KNa₂Au₃P₂ in R-3m, neutral Na vacancy (V_Na), 32-atom cell, μi = μi(pure element) by r2SCAN meta-GGA (remark: doubtful) -> E_f 1.57 eV
α-polonium by HSE06 hybrid DFT -> density of electronic states g(E) within roughly 0.2 eV on either side of the Fermi level 0.523 states/eV per atom, mean Fermi speed 17.93 10⁵ m/s
IrCuO₄ in I4₁md by GGA-PBEsol -> c33 352.0 GPa, c44 51.18 GPa, ν (Hill average) 0.362, longitudinal sound velocity vl (polycrystalline) 5.829 km/s, isotropic aggregate VS 2.710 km/s, elastic-constant Debye temperature TD 420.2 K
RbBa2TaO5 in Immm, (010) surface, 12.9 Å film by DFT-LDA -> ionization potential (IP) 4.58 eV
Ag₇Cu₂ in R-3 by r²SCAN+D3(BJ)-ATM (remark: doubtful) -> density of electronic states g(E) within roughly 0.4 eV on either side of the Fermi level 0.230 states/eV per atom
AuCu₃ in Pmmm, Li substitutional on Au (Li_Au), 1 in every 8 substituted by GGA-PBEsol -> density of electronic states g(E) within roughly 0.4 eV on either side of the Fermi level 0.293 states/eV per atom
Hg₃STe₂ in Cmc2₁, (100) surface plane, film thickness 20.0 Å by vdW-DF-cx -> ionization potential (IP) 5.06 eV
Sc₄RhPd₂In in R-3m, neutral Pd antisite on the In site (Pd_In), supercell of 32 atoms by r2SCAN meta-GGA -> density of electronic states g(E) within roughly 0.4 eV on either side of the Fermi level 0.592 states/eV per atom
Y₂IrNi in Amm2, (010) surface plane, film thickness 5.8 Å by MGGAC -> density of electronic states g(E) within roughly 0.2 eV on either side of the Fermi level 0.901 states/eV per atom
MnFe₂ZnN in P4/mmm, Cd substitutional on Fe (Cd_Fe), 1 in every 12 substituted by GGA-PBEsol -> unit-cell edge length c 3.688 Å, average bond length at the dopant site (2 nearest neighbors) 2.105 Å, per-atom volume change ΔV/V0 3.619 %
potassium hexafluorobromate (KBrF₆) in R-3m, (11-20) surface plane, film thickness 11.5 Å by HSE06 hybrid DFT -> nearest-neighbor distance averaged over all atoms 1.976 Å, slab thickness between the outermost nuclei 10.51 Å, minimum atomic pair distance r_min 1.800 Å
Li5PbNb2O8 in P2, close pair by r2SCAN meta-GGA (remark: doubtful: the moment doesn't fit the electron count, so bands are partly filled on this k-mesh) -> total spin moment per cell 0.667 μB, largest local magnetic moment (spin contribution) 0.078 μB